First-principles data

We ran HSE06 hybrid DFT on a native Si interstitial (Si_i) in β-SiC (3C polytype, charge +1, spin 1/2, about Cs symmetry, nucleus: C with 4 Si at 1.80 to 1.89 Å, 4.01 Å from the atom with the most spin) (remark: this charge is never the stable one; the state is in doubt) and found that its isotropic ¹³C hyperfine coupling constant is 23.5 MHz, its axial component b of the carbon-13 hyperfine tensor (A∥ = a + 2b) is 1.34 MHz, its spin-up minus spin-down electron count in the atom's Voronoi cell is 0.014 electrons, its s-projected spin magnetization within the atom's PAW sphere is 0.003 electrons and its integrated p spin density inside the atomic PAW sphere is 0.007 electrons.